Within r2SCAN meta-GGA, a (13-2)-oriented surface of Cd7ZrSb16 (space group C2) is found to have a surface energy of 0.32 J/m2.